Computed values

Calculations on the 121Sb Mössbauer parameters of Sb3O2S2 (space group C2/m) with r²SCAN+rVV10 yield a ⟨δ⟩ relative to InSb of -4.63 mm/s.
Calculations on the 121Sb Mössbauer parameters of AgSb4Se7 (space group P-3m1) with r²SCAN+rVV10 yield a ⟨δ⟩ relative to InSb of -6.58 mm/s.